| Crystal | Space group | System | Method | Remark | Result | expt. |
|---|---|---|---|---|---|---|
| tin monocarbide (SnC) | R3m, no. 160 | - | DFT-PBE | - | hole effective mass m_h* harmonically averaged over directions 0.180 m0 | - |
| sillimanite (Al2SiO5) | - | - | DFT (r2SCAN) | - | hole effective mass m_h* harmonically averaged over directions 2.481 m0 | - |
| Sr2CdP2 | Ibam, no. 72 | - | PBE+D3 | - | hole effective mass m_h* harmonically averaged over directions 0.397 m0 | - |
| Ba2TiSnO6 | P4/mmm, no. 123 | -1% biaxial strain parallel to (001) | DFT (LDA) | - | hole effective mass m_h* harmonically averaged over directions 1.305 m0 | - |
| SnSiO4 | P21 | +1.5% uniaxial strain along [001] | DFT-PBEsol | doubtful | hole effective mass m_h* harmonically averaged over directions 5.115 m0 | - |
| zinc-blende InP | F-43m | - | DFT (r2SCAN) | - | hole effective mass m_h* harmonically averaged over directions 0.171 m0 | hole mass = 0.64 m_e (weighted average) |
| Mo4Se4TeS3 | Cm | +3% uniaxial strain along [100] | r2SCAN+D3(BJ)-ATM | - | hole effective mass m_h* harmonically averaged over directions 1.081 m0 | - |
| ordered CdS0.8Se0.2 | R3m, no. 160 | +0.8% biaxial strain parallel to (10-10) | PBE+D3 | - | hole effective mass m_h* harmonically averaged over directions 0.320 m0 | - |
| ordered Ga0.5Al0.5P | R3m, no. 160 | - | GLLB-SC | - | hole effective mass m_h* harmonically averaged over directions 0.297 m0 | - |
| SnGe2C3 | Cm, no. 8 | - | revPBE | - | hole effective mass m_h* harmonically averaged over directions 0.321 m0 | - |
| ordered Sc0.5In0.5N | R-3m, no. 166 | - | DFT-PBEsol | - | hole effective mass m_h* harmonically averaged over directions 0.402 m0; polycrystalline shear modulus in the Voigt-Reuss-Hill approximation 110.2 GPa; Hill Young's modulus E_H 278.3 GPa; c11 384.3 GPa; c12 113.9 GPa | - |
| natrite (soda ash) | - | - | DFT-PBE | doubtful | hole effective mass m_h* harmonically averaged over directions 3.133 m0 | - |
| GeBi2Te4 | - | atomically thin sheet | rev-vdW-DF2 | - | hole effective mass m_h* harmonically averaged over directions 0.579 m0; average in-plane Young's modulus of the sheet 76.70 N/m | - |
| In3GaAlP5 | Imm2, no. 44 | strained +1.8% in shear between [100] and [010] | AM05 | - | hole effective mass m_h* harmonically averaged over directions 0.206 m0 | - |
| Ge2SSe | Amm2 | - | DFT (LDA) | doubtful | hole effective mass m_h* harmonically averaged over directions 0.131 m0 | - |
| InAl3As3Sb | Ima2, no. 46 | using the GaAl3As3Sb cell parameters | DFT-PBEsol | - | hole effective mass m_h* harmonically averaged over directions 0.249 m0 | - |